{"compound": "1T-platinum disulphide", "space_group": "P-3m1, No. 164", "method": "HSE06 hybrid DFT", "remark": "it relaxed far from the starting structure", "calculated least direct gap [eV]": 2.46}
{"compound": "wittichenite BiCu3S3", "system": "on the r2SCAN structure", "method": "mTASK", "calculated band gap [eV]": 1.4, "measured": "band gap = 1.2 eV (indirect, approximate, optical absorption)"}